DFT results

formula, system, theory, remark, "surface charge-pair formation energy E_f with respect to the clean film (per pair, negative when favoured) [eV]"
a free-standing (101) film of 6 cation layers cut from polar orthorhombic (Pca21) Hf0.5Zr0.5O2, "polar axis c, Hf and Zr in alternate planes, 1×2 cell, with 1 × (O²⁻ added on the positive face and O²⁻ taken off on the negative face) per 74 Å² cell", LDA on r2SCAN+rVV10 geometries, not checked against measurements; the bare film is only metastable, -1.625